Computed values

Crystal	Symmetry	Case	Functional	Result
Mo2V2O11	P-1	interstitial Cu (Cu_i)	DFT (r2SCAN)	change in cell volume induced by one extra copper atom 4.4 Å^3; total magnetic moment of the cell with one extra Cu atom relative to the pristine cell 1 μB
zeta-V2O5	C2/m	interstitial Cu	DFT (r2SCAN)	change in cell volume induced by one extra copper atom -7.5 Å^3; total magnetic moment of the cell with one extra Cu atom relative to the pristine cell 0.91 μB
In17Li3N18	Pm	interstitial Cu (Cu_i)	DFT (r2SCAN)	change in cell volume induced by one extra copper atom 14.1 Å^3
Ti10Mg7N18	C2	interstitial Cu (Cu_i)	DFT (r2SCAN)	change in cell volume induced by one extra copper atom 0.2 Å^3; total magnetic moment of the cell with one extra Cu atom relative to the pristine cell 0.00 μB